{"compound": "orthorhombic AlPS₄", "space_group": "I222", "method": "r²SCAN+rVV10", "incompressibility [GPa]": 17}
{"compound": "FeCoAl2", "space_group": "Imma", "system": "(101) surface", "method": "DFT (r2SCAN)", "surface energy γ [J m⁻²]": 2.11}
{"compound": "Cs6GaSb3", "space_group": "P21/m", "method": "r²SCAN+rVV10", "incompressibility [GPa]": 15}
{"compound": "tetragonal CoCrErSi₂", "space_group": "P4/nmm", "method": "DFT (PBEsol)", "remark": "4f moments left out", "net magnetic moment μ [Bohr magnetons per atom]": 0.00}
{"compound": "keutschite (AgAsCu₂S₄)", "system": "(101)-oriented surface", "method": "r²SCAN+rVV10", "surface energy γ [J m⁻²]": 0.53}
{"compound": "orthorhombic P₂PtTi₃", "space_group": "Pnma", "method": "r²SCAN+rVV10", "mean atomic volume [Å³ per atom]": 15.2}
{"compound": "monoclinic LaMn₂V", "space_group": "P2/c", "method": "DFT (r2SCAN)", "net magnetic moment μ [Bohr magnetons per atom]": 0.06}
{"compound": "monoclinic Bi₃GaSe₆", "space_group": "P2₁/m", "method": "r²SCAN+rVV10", "mass density [g/cc]": 6.88, "decomposition energy ΔEd (compound minus competing phases) [meV per atom]": 20, "cohesive energy of the solid [eV/atom]": 3.17}
{"compound": "monoclinic O₇Ta₂Zr", "space_group": "P2₁/c", "method": "r²SCAN+rVV10", "mean atomic volume [Å³ per atom]": 11.8}
{"compound": "hexagonal C₃Cr₂GaTi₂", "space_group": "P6₃/mmc", "method": "DFT (PBEsol)", "mean atomic volume [Å³ per atom]": 10.4}
{"compound": "tetragonal AuIn₂Zr₂", "space_group": "P-4m2", "method": "DFT (r2SCAN)", "mass density [g/cc]": 9.04, "decomposition energy ΔEd (compound minus competing phases) [meV per atom]": 16, "cohesive energy of the solid [eV/atom]": 4.45, "N(EF) [per eV per atom]": 0.25}
{"compound": "NaAgF4", "space_group": "I4/mcm", "expt.": "density = 4.23 g/cm³ (KBrF4 type, powder, X-ray density)", "method": "r²SCANh", "calculated Eg (direct) [eV]": 3.03, "mass density [g/cc]": 4.37, "decomposition energy ΔEd (compound minus competing phases) [meV per atom]": -94}
{"compound": "Th10Hf5TiO32", "space_group": "P2", "method": "DFT (r2SCAN)", "net magnetic moment μ [Bohr magnetons per atom]": 0.00}
{"compound": "SrNi2O4", "space_group": "P21/m", "method": "r²SCAN+U", "mass density [g/cc]": 5.31, "decomposition energy ΔEd (compound minus competing phases) [meV per atom]": 57}
{"compound": "rhombohedral Al₈Fe₃LiPd₄", "space_group": "R-3m", "system": "double counting: fixed, bands: pbesol, kelvin: 600", "method": "PBEsol+DMFT at 600 K with a fixed double counting", "magnetic-ion share of the DMFT DOS at the gap edge where that share is smaller (0 if gapless or if a wide band sets the gap) [%]": 0.00}
{"compound": "P2O5", "space_group": "Fdd2", "expt.": "P2O5 (amorphous): optical gap = 8.6 eV (UV absorption edge)", "method": "DD-RSH-CAM", "calculated band gap Eg [eV]": 10.80}
{"compound": "orthorhombic Fe₂O₆PbTe", "space_group": "Cmc2₁", "method": "r²SCAN+U", "shear modulus G [GPa]": 46, "modulus of elasticity in tension [GPa]": 118}
{"compound": "rhombohedral CO₆Si₂", "space_group": "R-3", "method": "DFT (r2SCAN)", "calculated band gap Eg [eV]": 6.21}
{"compound": "W2Al4Si", "space_group": "C2/m", "method": "DFT (r2SCAN)", "mean atomic volume [Å³ per atom]": 14.6}
{"compound": "cubic As₄Hf₃Ni₃", "space_group": "I-43d", "method": "hybrid DFT (HSE06)", "calculated Eg (direct) [eV]": 1.41, "calculated Eg (with SOC) [eV]": 1.21}
{"compound": "orthorhombic AlCo₄Y", "space_group": "Cmmm", "method": "DFT (r2SCAN)", "ΔHf [eV/atom]": -0.23}
{"compound": "tetragonal F₂SeW", "space_group": "P42₁2", "system": "spin polarization neglected", "method": "r²SCAN+U+rVV10", "calculated Eg (direct) [eV]": 0.60}
{"compound": "monoclinic Al₂BiO₅", "space_group": "P2₁/m", "method": "r²SCAN+rVV10", "net magnetic moment μ [Bohr magnetons per atom]": 0.00}
{"compound": "rhombohedral BaN₄OTh₃", "space_group": "R3m", "method": "DFT (r2SCAN)", "shear modulus G [GPa]": 44, "modulus of elasticity in tension [GPa]": 121}
{"compound": "tetragonal BaCr₂S₅Sn", "space_group": "I4/mmm", "method": "DFT (r2SCAN)", "largest site-resolved magnetic moment [μ_B]": 2.52, "saturation magnetisation μ_0M_s [T]": 0.00, "Fermi-level spin polarization magnitude [%]": 0.00, "magnetic energy difference ΔE = E_other − EFM (lowest-energy other order) [meV per magnetic atom]": -23}
{"compound": "Cu2AuSn", "space_group": "Pmmn", "system": "(100) surface", "method": "DFT (r2SCAN)", "surface energy γ [J m⁻²]": 0.80}
{"compound": "orthorhombic O₅RhSr₃", "space_group": "Pmc2₁", "method": "DFT (r2SCAN)", "mass density [g/cc]": 5.10, "decomposition energy ΔEd (compound minus competing phases) [meV per atom]": 251, "cohesive energy of the solid [eV/atom]": 4.93}
{"compound": "BaYO(BO3)", "space_group": "Pmma", "method": "DFT (r2SCAN)", "calculated band gap Eg [eV]": 3.20}
{"compound": "Sc5Pd2H6", "space_group": "I4/mmm", "method": "DFT (r2SCAN)", "weight fraction released as H₂ in the first step [%]": 0.91}
{"compound": "orthorhombic NiRuTaTe₂", "space_group": "Pnma", "method": "r²SCAN+rVV10", "mean atomic volume [Å³ per atom]": 20.2}
{"compound": "orthorhombic At₃O₄P", "space_group": "Fdd2", "method": "r²SCAN+rVV10", "net magnetic moment μ [Bohr magnetons per atom]": 0.00}
{"compound": "orthorhombic Fe₁₄O₂₄Zn₃", "space_group": "Imm2", "method": "r²SCAN+U", "ΔHf [eV/atom]": -1.65}